{"compound": "KNaWBr₆", "space_group": "P-31c", "method": "r2SCAN+U+rVV10", "site moments (W) [μB]": 1.42}
{"compound": "Sr₂MgSnO₅", "space_group": "Cmc2₁", "method": "r2SCAN shifted to the HSE06 gap", "onset of direct absorption at 1 per μm [eV]": 4.05, "theoretical onset above band gap [eV]": 0.27, "onset of direct absorption at 10 per μm [eV]": 5.16, "direct absorption at 589 nm [per μm]": 0.00, "efficiency of an ideal solar cell 0.5 μm thick by direct absorption [%]": 0.0}